Simulation summary

GeVMoO6 [#7] by r2SCAN+U shifted to the HSE06 gap → refractive index at long wavelengths 2.65, electronic permittivity 7.01, refractive index at 589 nm 1.80, birefringence at long wavelengths 0.036, birefringence at 589 nm 1.361, onset of direct absorption at 1 per μm 1.47 eV
BiTeBr [#186] by r2SCAN+rVV10 shifted to the HSE06 gap → refractive index at long wavelengths 3.11, electronic permittivity 9.68, refractive index at 589 nm 3.75, birefringence at long wavelengths 0.254, birefringence at 589 nm 0.501, onset of direct absorption at 1 per μm 1.94 eV
C12H12N2O5SZn [P-1] by r2SCAN+rVV10 shifted to the HSE06 gap → refractive index at long wavelengths 1.83, electronic permittivity 3.35, refractive index at 589 nm 1.90, birefringence at long wavelengths 0.466, birefringence at 589 nm 0.552, Abbe number 16
Fr2(OH)Cl [#11] by r2SCAN+rVV10 shifted to the HSE06 gap → refractive index at long wavelengths 1.67, electronic permittivity 2.77, refractive index at 589 nm 1.69, birefringence at long wavelengths 0.009, birefringence at 589 nm 0.012, Abbe number 47
C4H8CuN2O6 [P21/c] by r2SCAN+rVV10 shifted to the HSE06 gap → refractive index at long wavelengths 1.54, electronic permittivity 2.38, refractive index at 589 nm 1.56, birefringence at long wavelengths 0.096, birefringence at 589 nm 0.101, Abbe number 44
Bi2OS2 [#129] by r2SCAN+rVV10 shifted to the HSE06 gap → refractive index at long wavelengths 3.61, electronic permittivity 13.0, refractive index at 589 nm 4.39, birefringence at long wavelengths 0.887, birefringence at 589 nm 1.294, onset of direct absorption at 1 per μm 1.28 eV
Na5MnS4 [Pmmn] by r2SCAN shifted to the HSE06 gap → refractive index at long wavelengths 2.10, electronic permittivity 4.40, refractive index at 589 nm 2.24, birefringence at long wavelengths 0.210, birefringence at 589 nm 0.351, onset of direct absorption at 1 per μm 1.20 eV
K2U2O7 [#14] by r2SCAN shifted to the HSE06 gap + spin-orbit coupling → refractive index at long wavelengths 1.91, electronic permittivity 3.65, refractive index at 589 nm 1.97, birefringence at long wavelengths 0.065, birefringence at 589 nm 0.050, Abbe number 21
Rb2IClF6 [P1] by r2SCAN shifted to the HSE06 gap → refractive index at long wavelengths 1.61, electronic permittivity 2.59, refractive index at 589 nm 1.64, birefringence at long wavelengths 0.072, birefringence at 589 nm 0.095, Abbe number 27
W2MoTe6 [P3m1] by r2SCAN+rVV10 shifted to the HSE06 gap → refractive index at long wavelengths 3.72, electronic permittivity 13.9, refractive index at 589 nm 4.60, birefringence at long wavelengths 0.808, birefringence at 589 nm 1.356, onset of direct absorption at 1 per μm 1.41 eV
SrCa2As2 [#164] by r2SCAN+rVV10 shifted to the HSE06 gap → refractive index at long wavelengths 2.60, electronic permittivity 6.78, refractive index at 589 nm 3.02, birefringence at long wavelengths 0.056, birefringence at 589 nm 0.088, onset of direct absorption at 1 per μm 2.43 eV
C16H13NO5S2Se [#4] by r2SCAN+rVV10 shifted to the HSE06 gap → refractive index at long wavelengths 1.88, electronic permittivity 3.52, refractive index at 589 nm 1.94, birefringence at long wavelengths 0.178, birefringence at 589 nm 0.212, Abbe number 17
Th2(CN2)N2 [#139] by r2SCAN shifted to the HSE06 gap → refractive index at long wavelengths 2.34, electronic permittivity 5.49, refractive index at 589 nm 2.45, birefringence at long wavelengths 0.243, birefringence at 589 nm 0.270, onset of direct absorption at 1 per μm 2.88 eV
ordered Ge0.25Si0.75 [#115] by r2SCAN shifted to the HSE06 gap → refractive index at long wavelengths 3.40, electronic permittivity 11.6, refractive index at 589 nm 3.87, birefringence at long wavelengths 0.004, birefringence at 589 nm 0.008, onset of direct absorption at 1 per μm 2.79 eV
LiCa2C3H [#127] by r2SCAN shifted to the HSE06 gap → refractive index at long wavelengths 2.52, electronic permittivity 6.33, refractive index at 589 nm 2.83, birefringence at long wavelengths 0.342, birefringence at 589 nm 0.495, onset of direct absorption at 1 per μm 2.37 eV
Cs2KNaSe2 [Ibam] by r2SCAN+rVV10 shifted to the HSE06 gap → refractive index at long wavelengths 1.95, electronic permittivity 3.80, refractive index at 589 nm 2.05, birefringence at long wavelengths 0.028, birefringence at 589 nm 0.032, Abbe number 13
ScHfTaO6 [P42nm] by r2SCAN shifted to the HSE06 gap → refractive index at long wavelengths 2.07, electronic permittivity 4.29, refractive index at 589 nm 2.12, birefringence at long wavelengths 0.102, birefringence at 589 nm 0.107, Abbe number 35
Pr2Zr2O5Se2 [#139] by r2SCAN shifted to the HSE06 gap → refractive index at long wavelengths 2.29, electronic permittivity 5.24, refractive index at 589 nm 2.39, birefringence at long wavelengths 0.019, birefringence at 589 nm 0.030, Abbe number 17
AlCrS3 [#62] by r2SCAN shifted to the HSE06 gap → refractive index at long wavelengths 2.40, electronic permittivity 5.76, refractive index at 589 nm 2.55, birefringence at long wavelengths 0.112, birefringence at 589 nm 0.142, Abbe number 11
RbIn3Cr2O8(OH)6 [#166] by r2SCAN shifted to the HSE06 gap → refractive index at long wavelengths 1.86, electronic permittivity 3.45, refractive index at 589 nm 1.91, birefringence at long wavelengths 0.040, birefringence at 589 nm 0.046, Abbe number 20
NpO(PO4) [#62] by r2SCAN shifted to the HSE06 gap → refractive index at long wavelengths 1.88, electronic permittivity 3.52, refractive index at 589 nm 1.92, birefringence at long wavelengths 0.204, birefringence at 589 nm 0.223, Abbe number 24
Ba3Fe2O8 [C2/m] by r2SCAN+U shifted to the HSE06 gap → refractive index at long wavelengths 2.25, electronic permittivity 5.08, refractive index at 589 nm 2.64, birefringence at long wavelengths 0.138, birefringence at 589 nm 0.559, onset of direct absorption at 1 per μm 1.93 eV
Sc3Np(BO3)4 [C2] by r2SCAN shifted to the HSE06 gap → refractive index at long wavelengths 1.80, electronic permittivity 3.25, refractive index at 589 nm 1.83, birefringence at long wavelengths 0.068, birefringence at 589 nm 0.072, Abbe number 49
V6O5F19 [Cm] by r2SCAN+U+rVV10 shifted to the HSE06 gap → refractive index at long wavelengths 1.84, electronic permittivity 3.40, refractive index at 589 nm 1.89, birefringence at long wavelengths 0.085, birefringence at 589 nm 0.094, Abbe number 27
CuNi3O4 [#65] by r2SCAN+U shifted to the HSE06 gap → refractive index at long wavelengths 2.32, electronic permittivity 5.36, refractive index at 589 nm 2.46, birefringence at long wavelengths 0.193, birefringence at 589 nm 0.253, onset of direct absorption at 1 per μm 3.05 eV
MgNH [#175] by r2SCAN shifted to the HSE06 gap → refractive index at long wavelengths 1.71, electronic permittivity 2.93, refractive index at 589 nm 1.75, birefringence at long wavelengths 0.013, birefringence at 589 nm 0.026, Abbe number 24
C9H7N3OS [P-1] by r2SCAN+rVV10 shifted to the HSE06 gap → refractive index at long wavelengths 1.97, electronic permittivity 3.87, refractive index at 589 nm 2.11, birefringence at long wavelengths 0.777, birefringence at 589 nm 1.051, onset of direct absorption at 1 per μm 3.10 eV
Al2SiSe [#122] by r2SCAN shifted to the HSE06 gap → refractive index at long wavelengths 2.95, electronic permittivity 8.70, refractive index at 589 nm 3.36, birefringence at long wavelengths 0.046, birefringence at 589 nm 0.102, onset of direct absorption at 1 per μm 2.45 eV
C8H16N2O4 [#14] by r2SCAN+rVV10 shifted to the HSE06 gap → refractive index at long wavelengths 1.61, electronic permittivity 2.58, refractive index at 589 nm 1.62, birefringence at long wavelengths 0.123, birefringence at 589 nm 0.132, Abbe number 56
Cm2Tc2O7 [#227] by r2SCAN shifted to the HSE06 gap → refractive index at long wavelengths 2.38, electronic permittivity 5.69, refractive index at 589 nm 2.51, Abbe number 13, onset of direct absorption at 1 per μm 3.00 eV, calculated onset above band gap 0.23 eV
CsB3O5 [P212121] by r2SCAN shifted to the HSE06 gap → refractive index at long wavelengths 1.57, electronic permittivity 2.45, refractive index at 589 nm 1.58, birefringence at long wavelengths 0.038, birefringence at 589 nm 0.039, Abbe number 79; vs experiment: size of the birefringence = 0.0608 (single crystal, at 532 nm)
Sn3Sb4 [#215] by r2SCAN+rVV10 shifted to the HSE06 gap → refractive index at long wavelengths 4.51, electronic permittivity 20.3, refractive index at 589 nm 4.88, onset of direct absorption at 1 per μm 0.59 eV, calculated onset above band gap 0.25 eV, onset of direct absorption at 10 per μm 1.31 eV